[r2SCAN-D4//ωB97X-D3(BJ)] reaction IrI(CO)2(g) → Ir(CO)2(g) + I(g) (remark: not checked against measurements; includes a large, rough spin-orbit shift): bond dissociation energy at 0 K = 3.04 eV
[r2SCAN-D4//ωB97X-D3(BJ)] Ge(NH2)3 + NH2 dissociation channel of the isolated Ge(NH2)4 molecule (remark: not checked against measurements): bond dissociation energy at 0 K = 3.46 eV
[B2GP-PLYP-D3(BJ)//ωB97X-D3(BJ)] Si(SH)2 + SH dissociation channel of the isolated Si(SH)3 molecule (remark: not checked against measurements): bond dissociation energy at 0 K = 1.94 eV
[B2GP-PLYP-D3(BJ)//ωB97X-D3(BJ)] gas-phase dissociation IrMeF3 → IrF3 + CH3 (remark: not checked against measurements; a ground state's spin is unsure): bond dissociation energy at 0 K = 2.13 eV
[ωB97M-V//ωB97X-D3(BJ)] Hf(NH2)3 + NH2 dissociation channel of the isolated Hf(NH2)4 molecule (remark: not checked against measurements): bond dissociation energy at 0 K = 4.62 eV
[CCSD(T)//ωB97X-D3(BJ)] gas-phase dissociation Ta(O)Me → TaO + CH3 (remark: not checked against measurements): bond dissociation energy at 0 K = 2.48 eV
[ωB97M-V//ωB97X-D3(BJ)] gas-phase dissociation Mo(iPrCp)H2 → MoH2 + iPrCp (remark: not checked against measurements): bond dissociation energy at 0 K = 3.51 eV
[PBE0-D3(BJ)//ωB97X-D3(BJ)] gas-phase dissociation SiH3(SiMe3) → SiH2(SiMe3) + H (remark: not checked against measurements): bond dissociation energy at 0 K = 3.56 eV
[PBE0-D3(BJ)//ωB97X-D3(BJ)] gas-phase dissociation CHF=CF → CHF + CF, parent molecule: 1,2-difluorovinyl radical (remark: not checked against measurements): bond dissociation energy at 0 K = 4.84 eV
[CCSD(T)//ωB97X-D3(BJ)] reaction SiHBr3(g) → SiHBr2(g) + Br(g) (remark: not checked against measurements): bond dissociation energy at 0 K = 3.86 eV
[CCSD(T)//ωB97X-D3(BJ)] Zr(NH2)3 + NH2 dissociation channel of the isolated Zr(NH2)4 molecule (remark: not checked against measurements): bond dissociation energy at 0 K = 4.25 eV
[r2SCAN-D4//ωB97X-D3(BJ)] CF2ClCF2Cl → CF2Cl + CF2Cl (gas phase), parent molecule: 1,2-dichlorotetrafluoroethane (remark: not checked against measurements): bond dissociation energy at 0 K = 3.40 eV